Within MACE-MPA-0+D3(BJ) (machine-learned potential), Cs$_{2}$NpI$_{6}$ (Fm-3m) is found to have an isotropic aggregate V$_{P}$ of 2.004 km/s, a v$_{t}$ (polycrystal) of 1.132 km/s and a Debye temperature derived from elastic moduli of 105.1 K.
ZrNb$_{2}$Al$_{4}$ (I4/mmm) was studied in SevenNet-0 (machine-learned potential), where its lowest zone-centre optic mode frequency (negative when imaginary) equals 33.01 cm-1.
Within GGA-PBEsol, Nb$_{10}$Pb$_{7}$ (P-31m) (biaxially strained by -2.4% in the (0001) plane) is found to have a cell volume per atom of 20.4 Å³/atom.
Ni$_{2}$AuZn (P4/mmm) was studied in HSE (remark: doubtful: the cell isn't fully relaxed), where its cell volume per atom equals 13.7 Å³/atom.
Within TM, Ni$_{5}$GaSi (P4/mmm) is found to have an E$_{f}$ of -0.37 eV atom⁻¹.
Si$_{5}$Ge$_{3}$Sn$_{2}$ (Cm) was studied in GFN1-xTB (tight binding) (remark: without LO-TO splitting), where its top zone-centre optical mode equals 447 cm-1.
Within SCAN, nickel trialuminide (Pmmm) (biaxially strained by +1.6% in the (001) plane) is found to have a cell volume per atom of 13.7 Å³/atom.
Within SevenNet-l3i5+D3(BJ) (machine-learned potential), C$_{7}$H$_{3}$F$_{2}$Bi (P2$_{1}$/m) is found to have a cell volume per atom of 12.3 Å³/atom.